| formula | space group | theory | result |
|---|---|---|---|
| V2TaWGe8 | P-1 | DFT-PBEsol | near-Fermi-level density of states (DOS, window half-width ≈ 0.4 eV) 0.360 states/eV per atom; Hill shear modulus 129.6 GPa; VRH-averaged elastic modulus E 307.0 GPa; highest phonon frequency at q = 0 for the cell used in the calculation 266.6 cm⁻¹; ΔE_mix vs. C2/m VTaGe4 and C2/m VWGe4 -2.026 meV/atom; Poisson's ratio (Voigt–Reuss–Hill average) 0.184 |
| Sr2Ag4Ga2SnSi | C2, monoclinic | DFT (r2SCAN) | near-Fermi-level density of states (DOS, window half-width ≈ 0.4 eV) 0.373 states/eV per atom; highest phonon frequency at q = 0 for the cell used in the calculation 251.9 cm⁻¹ |
| intermetallic TaW4Mo | Pm, monoclinic | HSE12s+SOC | near-Fermi-level density of states (DOS, window half-width ≈ 0.4 eV) 0.307 states/eV per atom |
| Ga6AsP2Sb3 | C2/m, monoclinic | hybrid DFT (HSE06) | near-Fermi-level density of states (DOS, window half-width ≈ 0.4 eV) 0.358 states/eV per atom |
| palladium platinum telluride PdPtTe2 | C2/m, monoclinic | HSE12 | near-Fermi-level density of states (DOS, window half-width ≈ 0.4 eV) 0.365 states/eV per atom; highest phonon frequency at q = 0 for the cell used in the calculation 164.8 cm⁻¹; ΔE_mix vs. P63/mmc PdTe and P63/mmc PtTe -35.91 meV/atom |
| Hf3ZrGe4Sb4 | I4mm, tetragonal | r2SCAN+SOC | near-Fermi-level density of states (DOS, window half-width ≈ 0.4 eV) 0.329 states/eV per atom |
| TiNbMoAl | P4mm | DFT-PBEsol | near-Fermi-level density of states (DOS, window half-width ≈ 0.4 eV) 0.566 states/eV per atom |
| intermetallic TiTaMoAl | Cmm2, orthorhombic | GAM | near-Fermi-level density of states (DOS, window half-width ≈ 0.4 eV) 0.574 states/eV per atom |